Calculated properties

With rev-vdW-DF2, we obtain for 1,3-cyclohexadiene on N(CH$_{3}$)$_{2}$-precovered Mo(110), 3.6 N(CH$_{3}$)$_{2}$ per nm² (1.12 nm² cell, chd: 1,3-cyclohexadiene) (remark: the layer rearranges into a higher form than its reference, and a lower one may exist) a shortest C-Mo distance (adsorbate C, surface Mo) of 2.22 Å, a shortest H-Mo distance (adsorbate H, surface Mo) of 2.08 Å, a maximum C–C bond distance in the adsorbate of 1.52 Å and an intra-adsorbate C–H bond length of 1.14 Å.